Calculated properties

[PBE+D3(BJ)] CaCdBr4 [P2/m], +1.5% [001] uniaxial strain: volume per atom = 30.6 Å³ per atom
[DFT-PBE] InP [R-3m]: harmonic mean of the directional hole effective masses = 0.105 m0; vs expt.: InP (F-43m): hole mass 0.6 m_e (300 K)
[PBE+D3] wurtzite aluminum antimonide, under biaxial strain of +0.75% in the (0001) plane: average electron effective mass = 0.15 m0; vs expt.: unstrained AlSb (zincblende, F-43m): electron mass 0.39 m_e
[PET-MAD-S 1.6+D3(BJ) (machine-learned potential)] MgGaAlSe4 [I-4], external pressure of 4 GPa: volume per atom = 23.0 Å³ per atom
[DFT-PBEsol] BaPbZr2O6 [Pmm2]: static ε_r = 77.9
[DFT-PBE] C2Si3O10 [C2]: ΔH_f = -2.01 eV per atom
[DFT-PBE] MgCdS2 [P3m1]: density = 3.395 g cm⁻³, mean NN distance = 2.495 Å, cell length a = 4.123 Å, unit cell dimension c = 6.672 Å, mean bond length between the S site and its 4 nearest neighbours = 2.518 Å
[DFT-PBE] Sr2HfZrO6 [I4/m], under biaxial strain of -3% in the (110) plane: calculated direct gap E_g,dir = 3.972 eV